Calculated properties

formula, theory, remark, minimum W(ads)-W(surf) bond distance [Å], "shortest Cl-W distance (adsorbate Cl, surface W) [Å]", "shortest O-W distance (adsorbate O, surface W) [Å]", length of the longest W-Cl bond within the adsorbed species [Å], length of the longest W-O bond within the adsorbed species [Å]
WO2Cl2 adsorbed on W(110), rev-vdW-DF2, "a pose with a barely broken bond is lower; some starts fell apart, so it may be short-lived", 2.44, 2.57, 1.98, 2.77, 1.87